First-principles data

| Crystal | Space group | Method | T_c (isotropic Migdal–Eliashberg) [K] |
|---|---|---|---|
| ThBiTe | No. 129 | isotropic Eliashberg theory in PBEsol | 0.0 |